{"formula": "YScInN3", "sg": "I4mm", "case": "(110) surface, 4.7 Å film", "xc": "r²SCAN+rVV10", "IP [eV]": 3.67}
{"formula": "Li2GeO3", "sg": "Cmc21", "case": "(100)-oriented surface, 9.6-Å-thick slab", "xc": "DFT (PBEsol)", "IP [eV]": 6.23}